Computed values

CaZrGe₂O₇ [C2] / r²SCAN, under hydrostatic pressure / hydrostatic bulk modulus 125 GPa
CaCuSn₃ [I4mm], (100)-oriented surface / r2SCAN / electron work function 3.90 eV
Na₂InAlTe₄ [I4̄] / HSE06+D3 / formation energy from the elements -0.70 eV/atom
InSbSe [Pm] / r2SCAN / mass density 4.99 g/cm3 / energy above the convex hull of competing phases 8 meV/atom / cohesive energy (E_coh) 2.93 eV/atom
Mg2HgSe3 [Cc], (010) surface / r²SCAN+rVV10 / γ_surf 0.47 J/m^2
CaY₆Te₈ [Fm3̄m] / r²SCAN+rVV10 / incompressibility 58 GPa
LaRuGeH [P4/nmm] / r2SCAN / formation energy from the elements -0.76 eV/atom
HgS2O7 [P21/c] / r2SCAN / modulus of elasticity in shear 9 GPa / elastic modulus 24 GPa
CaCl2-type PtO₂ / HSE06 / calculated smallest direct gap 2.25 eV
MgAl₂GeN₄ [Pmn2₁], wavelength: 589 / HSE06 with independent particles / HSE06 absorption coefficient at 589 nm 0 per μm / ε_∞ (HSE06-IPA) 4.07 / Abbe number from the HSE06 band structure 38.9
Mg₇Sc₁₆CrO₃₂ [P4̄3m] / r2SCAN / mass density 3.60 g/cm3 / energy above the convex hull of competing phases 70 meV/atom / cohesive energy (E_coh) 6.55 eV/atom
Cu₂BeSnTe₄ [Pc], (010)-oriented surface / r²SCAN+rVV10 / semilocal EA 4.48 eV / IE (semilocal DFT) 4.72 eV